We ran r2SCAN on a Zn atom (bonded to 4 O; to 3 O without the defect; 3.68 Å from the defect) at interstitial H (charge -1; as a hydroxyl; nearest metals Zn at 2.4 Å, Ga at 2.4 Å, Ga at 2.8 Å, Ga at 3.4 Å and Ga at 3.6 Å) in amorphous InGaZnO4 (cooled at 270 K/ps) (remark: such values missed their lab check; a learned potential made the glass; metals trap two of the electrons, and in HSE06 such forms are almost never as stable as charge +1; includes a lasting rearrangement of the glass) and found that its zinc-67 quadrupolar coupling C_Q is 41.3 MHz and its asymmetry parameter η of the electric field gradient tensor is 0.11.